{"formula": "hexagonal Na₆CuS₄", "sg": "P6₃mc, No. 186", "xc": "r2SCAN", "density of states within about 0.4 eV of the Fermi level [states/eV per atom]": 0.358, "spin polarisation near the Fermi level [%]": -51.27, "largest spin moment on one atom [μB]": 0.401}
{"formula": "tetragonal Nb₅Si₃", "sg": "I4/mcm, No. 140", "xc": "HISS", "density of states within about 0.4 eV of the Fermi level [states/eV per atom]": 0.312}
{"formula": "CaZn", "sg": "P4/mmm", "xc": "PBEsol", "density of states within about 0.4 eV of the Fermi level [states/eV per atom]": 0.679}
{"formula": "trigonal Zr₂Ni₁₂Si₇", "sg": "P-3, No. 147", "case": "-2.4% biaxial strain in the (11-20) plane", "xc": "r2SCAN", "density of states within about 0.4 eV of the Fermi level [states/eV per atom]": 0.478, "energy relative to the unstrained cell [meV/atom]": 13.54, "mean in-plane stress, positive in tension [GPa]": -7.522}
{"formula": "orthorhombic AsO₂", "sg": "Pmna, No. 53", "case": "at 6 GPa", "xc": "r²SCAN-L", "density of states within about 0.4 eV of the Fermi level [states/eV per atom]": 0.018}
{"formula": "FeNi9Zn2", "sg": "P4/mmm", "case": "-1% biaxial strain in the (001) plane", "xc": "PBEsol", "density of states within about 0.4 eV of the Fermi level [states/eV per atom]": 1.061, "spin polarisation near the Fermi level [%]": -31.68, "largest spin moment on one atom [μB]": 2.614, "energy relative to the unstrained cell [meV/atom]": 1.561, "mean in-plane stress, positive in tension [GPa]": -2.382}
{"formula": "hexagonal Ni₁₀CuPd", "sg": "P-6m2, No. 187", "xc": "PBEsol", "density of states within about 0.4 eV of the Fermi level [states/eV per atom]": 1.505, "spin polarisation near the Fermi level [%]": -71.49, "largest spin moment on one atom [μB]": 0.765}
{"formula": "spinel CuCr₂Se₄", "xc": "LDA", "density of states within about 0.4 eV of the Fermi level [states/eV per atom]": 0.348, "spin polarisation near the Fermi level [%]": 68.38, "largest spin moment on one atom [μB]": 3.064, "experiment": "ordered moment = 2.8079 μB (spinel, for Cr, 4.2 K, B site)"}
{"formula": "orthorhombic MgSc₅Ni₃Ag₃", "sg": "Imm2, No. 44", "xc": "HSE12s", "density of states within about 0.4 eV of the Fermi level [states/eV per atom]": 0.537}
{"formula": "Mo2ZnO4", "sg": "Fd-3m", "xc": "PBEsol", "density of states within about 0.4 eV of the Fermi level [states/eV per atom]": 0.490}
{"formula": "trigonal Ga₃B₅N₅As₃", "sg": "P3m1, No. 156", "case": "on the lattice of Al3B5N5As3", "xc": "OFR2", "density of states within about 0.4 eV of the Fermi level [states/eV per atom]": 0.292}
{"formula": "rocksalt MoN", "xc": "HSE06", "density of states within about 0.4 eV of the Fermi level [states/eV per atom]": 0.631}
{"formula": "tetragonal PdAgZnAl", "sg": "P4/nmm, No. 129", "xc": "HSEsol", "density of states within about 0.4 eV of the Fermi level [states/eV per atom]": 0.217}
{"formula": "monoclinic V₂Pt₂S₆TeSe", "sg": "Cm, No. 8", "case": "on the lattice of Nb2Pt2S6TeSe", "xc": "PBEsol", "density of states within about 0.4 eV of the Fermi level [states/eV per atom]": 0.384, "spin polarisation near the Fermi level [%]": 37.55, "largest spin moment on one atom [μB]": 0.961}
{"formula": "monoclinic Cu₃AlGa₂Te₆", "sg": "Cm, No. 8", "case": "Cm order with 40% unlike pairs", "xc": "r2SCAN", "density of states within about 0.4 eV of the Fermi level [states/eV per atom]": 0.151, "energy relative to the P31m order [meV/atom]": -14.36}
{"formula": "triclinic C₁₄H₄Te₁₂", "sg": "P-1, No. 2", "case": "on the lattice of C14H4Se12", "xc": "r2SCAN", "density of states within about 0.4 eV of the Fermi level [states/eV per atom]": 0.123}